DFT results

CaAl2Si2-type BaMg₂As₂, interstitial barium (Baᵢ)
functional: hybrid DFT (HSE06)
remark: further charges may be stable
charge-state transition level (+2/+1) referenced to the VBM: 1.57 eV
charge-state transition level (+2/+1) under the CBM: 0.10 eV
charge-state transition level (+1/0) referenced to the VBM: 1.64 eV
donor ionization energy (+1/0): 0.03 eV

(011) Ho₆Co₂Al surface [Immm, No. 71], top layer Ho, then Ho₂Co
functional: DFT (r2SCAN)
workfunction: 3.03 eV

(110) half-Heusler TiIrSb surface, top layer TiIrSb, then TiIrSb, from the bulk band edges
functional: hybrid DFT (HSE06)
ionization potential: 4.73 eV

Y2ZnS4 [Pnma], interstitial Y
functional: r²SCAN with HSE06 band edges
remark: further charges may be stable
number of unpaired electrons per defect of charge +3: 0.00
number of unpaired electrons per defect of charge +2: 1
number of unpaired electrons per defect of charge +1: 0.00

FeGa3 [P42/mnm], (111) surface, ending in half a plane of Ga over Ga
functional: DFT (r2SCAN)
surface energy γ: 1.41 J m⁻²

HfZrO4 [Pc], vacancy of O next to a vacancy of O, an ordered alloy
functional: hybrid DFT (HSE06)
charge-state transition level (0/-2) referenced to the VBM: 4.95 eV
charge-state transition level (0/-2) under the CBM: 0.64 eV
charge-state transition level (-2/-4) referenced to the VBM: 5.27 eV
charge-state transition level (-2/-4) under the CBM: 0.32 eV

CuInSiS₄ [I4̄, No. 82], nitrogen substitutional on sulfur (N(S))
functional: hybrid DFT (HSE06)
acceptor ionization energy (0/-1): 1.04 eV
charge-state transition level (0/-1) under the CBM: 1.68 eV

AlAs, cobalt diffusing interstitially, zinc-blende, q=+1, unpaired electrons: 2
functional: RPA+ on HSE06's orbitals
migration barrier in all three dimensions: 0.79 eV

Mg₃CdTe₄ [P4̄3m, No. 215], aluminum substitutional on magnesium (Al(Mg)), in the growth that favours it most
functional: r²SCAN+rVV10 with HSE06 band edges
formation energy (E_F = E_g/2): 0.05 eV

(110) LaNb₃O₉ surface [C2/m, No. 12], top layer 2 O (out of NbO₂), then Nb (out of NbO₂) and O, from the bulk band edges
functional: hybrid DFT (HSE06)
ionization potential: 9.21 eV

Ga2GeTe [I-42d], (001) surface, ending in half a plane of Ga over GeTe
functional: r²SCAN+rVV10
surface energy γ: 0.92 J m⁻²

xenotime ErPO₄, manganese substitutional on erbium (Mn(Er))
functional: r²SCAN with HSE06 band edges
remark: 4f levels left out
acceptor ionization energy (0/-1): 1.94 eV
charge-state transition level (0/-1) under the CBM: 6.15 eV
charge-state transition level (-1/-3) referenced to the VBM: 7.81 eV
charge-state transition level (-1/-3) under the CBM: 0.28 eV
charge-state transition level (-3/-4) referenced to the VBM: 7.91 eV
charge-state transition level (-3/-4) under the CBM: 0.18 eV

HgGeBr₄ [C2/m, No. 12]
functional: r²SCAN+rVV10
theoretical E_g: 1.55 eV

La₂AgP₂O [C2/m, No. 12], nitrogen substitutional on oxygen (N(O)), in the growth that favours it most
functional: r²SCAN with HSE06 band edges
formation energy (E_F = E_g/2): 1.00 eV

Ti₂Ga₀.₂₅Ge₀.₇₅C [P6₃/mmc, No. 194], randomly mixed alloy
functional: DFT (r2SCAN)
E_mix: -8.0 meV atom⁻¹
mixing enthalpy interaction parameter: -0.171 eV per shared site
crystallographic density D_x: 5.58 g cm⁻³
volume expansion relative to Vegard's rule: -0.1 %

AgInCr4Se8 [F-43m], (110) surface, ending in Cr over 2 Se
functional: DFT (r2SCAN)
tensile surface stress τ averaged over in-plane directions: -0.2 N/m

CuMg₂AlSe₄ [I4̄2m, No. 121], copper-on-magnesium antisite defect (Cu(Mg)), in the growth that favours it most
functional: r²SCAN with HSE06 band edges
remark: further charges may be stable
formation energy (E_F = E_g/2): 0.10 eV

(0001) trigonal V₆C₅ surface, top layer 3 V, then 3 C and, on the other side, top layer 2 C, then 3 V
functional: DFT (r2SCAN)
mean surface energy γ: 3.82 J m⁻²
directionally averaged mean tensile surface stress f: 0.0 N/m

TlSbP₂S₆ [P2₁, No. 4], phosphorus-site vacancy (V(P)), site 2a at 0.19 0.29 0.33
functional: r²SCAN+rVV10 with HSE06 band edges
remark: further charges may be stable; From another starting structure this defect rearranged the whole cell, so a lower form exists, its energies are upper limits, and its levels may be wrong
charge-state transition level (+1/-1) referenced to the VBM: 1.07 eV
charge-state transition level (+1/-1) under the CBM: 1.56 eV
charge-state transition level (-1/-3) referenced to the VBM: 1.53 eV
charge-state transition level (-1/-3) under the CBM: 1.10 eV

zinc-blende SiGe, arsenic–antimony defect pair (As(Si)–Sb(Si)), an ordered alloy
functional: hybrid DFT (HSE06)
E_b (> 0 is attractive) for As(Si)• + Sb(Si)• -> (As(Si)-Sb(Si))••: -0.29 eV
E_b (> 0 is attractive) for As(Si)• + Sb(Si)• + e⁻ -> (As(Si)-Sb(Si))•: -0.11 eV

(110) CeCr₄Al₈ surface [I4/mmm, No. 139], top layer half a layer of Cr, then 2 Al
functional: DFT (r2SCAN)
magnetic moment within the atomic spheres of the uppermost Cr atoms: 3.44 μ_B
magnetic moment within the atomic spheres of the uppermost Ce atoms: 0.87 μ_B

(010) CoC₄N₂H₄Cl₂ surface [Cmmm, No. 65], top layer 2 H, then Cl, from the bulk band edges
functional: hybrid DFT (HSE06)
CBM depth below vacuum: 3.69 eV

Ag3SbO4 [P4122], (100) surface, ending in Ag over 2 O, from the bulk band edges
functional: DFT (r2SCAN)
ionization potential: 5.63 eV

K2Cd(SeO3)2 [R-3m], Cl on O's site, in the growth that favours it most
functional: r²SCAN with HSE06 band edges
formation energy (E_F = E_g/2): 2.29 eV